Task: estimate the r2SCAN result for LaPdAuSn2 (P21/m).
Answer: d_NN(Pd–Sn) 2.59 Å, d_NN(Au–Sn) 2.77 Å and d_NN(La–Au) 3.42 Å

Q: What does r2SCAN+rVV10 give for LiSrIn2Cl5 (Cmc21)?
A: The d_NN(Li–Cl) is 2.32 Å, the d_NN(Sr–Cl) is 2.87 Å and the d_NN(In–Cl) is 3.03 Å.

Task: estimate the r2SCAN+rVV10 result for CaAc2InN (P4/mmm).
Answer: mean net atomic charge of Ca from Bader analysis 1.30 e, mean net atomic charge of Ac from Bader analysis 1.45 e, mean net atomic charge of In from Bader analysis -2.21 e and mean net atomic charge of N from Bader analysis -2.00 e

In the lab, MnO2 (β, P42/mnm) shows a band gap of 0.26 eV.
Q: What does HSE06 give for manganese(IV) oxide (Fd-3m)?
A: The theoretical direct band gap is 3.30 eV.

Task: estimate the r2SCAN+U result for CrP4O12 (C2/c).
Answer: DOS(E_F) 0.076 per eV per atom

Q: What does r2SCAN give for VRhIrGa (I-4m2)?
A: The lightness in the CIE L*a*b* color space is 81, the CIELAB a* (+ red, − green) is -1, the b* is -4 and the chroma in the CIE L*a*b* colour space is 4.

Q: What does r2SCAN give for La6ZnGe2S14 (P3)?
A: The splitting of the top two valence bands is 0.01 eV.

When LaCuO2 (R-3m) is measured, the bulk modulus is 154 GPa (delafossite, powder, 298 K, 3rd-order Birch-Murnaghan fit, high-pressure XRD).
Task: estimate the r2SCAN result for 3R-LaCuO2.
Answer: K_0 108 GPa

Q: What does r2SCAN give for Ti5VPd4 (P4/mmm)?
A: The spectral width of the indefinite-permittivity range is 0.00 eV and the mean imaginary part of the interband dielectric function from 800 to 2500 nm is 51.

Q: What does r2SCAN give for MgNbIrZn (F-43m)?
A: The m*_DOS (electrons) is 0.83 m_0, the N_C (300 K) is 1.9e+19 per cm³, the energy distance from the lowest conduction band to the next is 0.18 eV, the effective mass of holes is 0.64 m_0, the hole density-of-states effective mass is 2.9 m_0 and the effective density of states in the valence band at 300 K is 1.2e+20 per cm³.

Q: What does r2SCAN+U+rVV10 give for manganic chloride (C2/c)?
A: The intralayer electron effective mass is 7.8 m_0, the m*_DOS (electrons) is 15 m_0, the N_C (300 K) is 1.5e+21 per cm³, the separation between the lowest conduction band and the next one of the same spin is 0.03 eV, the effective mass of holes is 13 m_0 and the hole eff. mass (in-plane) is 14 m_0.

Task: estimate the r2SCAN+rVV10 shifted to the HSE06 gap result for NaLiCaCl4 (Imma).
Answer: a-axis refractive index at 589 nm 1.63, real part of the refractive index for E ∥ b at 589 nm 1.64 and c-axis refractive index at 589 nm 1.64